At the r2SCAN level, the P-4m2 phase of GaAlAs₂ in which zinc substitutes for 12.5% of the gallium atoms (1.4×10²¹ dopants per cm³) (ordered alloy, periodic array of neutral dopants, at the undoped r2SCAN lattice, no spin-orbit coupling) (remark: not checked against measurements) shows a shift on doping of the lowest level into which the conduction band edge splits of 0.070 eV, a spectral weight of the lowest level into which the conduction band edge splits of 50 %, a shift on doping of the second-lowest level into which the conduction band edge splits of 0.291 eV and a spectral weight of the second-lowest level into which the conduction band edge splits of 46 %.

At the TASK on r2SCAN geometries level, Si:Se (Fd-3m, 3.12 at.% substitutional, N_Se = 1.5×10²¹ cm⁻³) (periodic array of neutral dopants, at the undoped r2SCAN lattice, no spin-orbit coupling) (remark: not checked against measurements; its carriers are neither clearly free nor bound; the conduction band edge is ill-defined) shows a shift on doping of the lowest level into which the conduction band edge splits of -0.447 eV, a spectral weight of the lowest level into which the conduction band edge splits of 55 %, a shift on doping of the second-lowest level into which the conduction band edge splits of 0.212 eV and a spectral weight of the second-lowest level into which the conduction band edge splits of 40 %.

At the LAK on r2SCAN geometries level, heavily C-doped GaAlAs₂ (P-4m2) with 3.12% substitution on the As sublattice (6.8×10²⁰ cm⁻³) (ordered alloy, periodic array of neutral dopants, at the undoped r2SCAN lattice, no spin-orbit coupling) (remark: not checked against measurements) shows a shift on doping of the lowest level into which the conduction band edge splits of -0.106 eV, a spectral weight of the lowest level into which the conduction band edge splits of 34 %, a shift on doping of the second-lowest level into which the conduction band edge splits of 0.054 eV, a spectral weight of the second-lowest level into which the conduction band edge splits of 49 %, a shift on doping of the third-lowest level into which the conduction band edge splits of 0.147 eV and a spectral weight of the third-lowest level into which the conduction band edge splits of 15 %.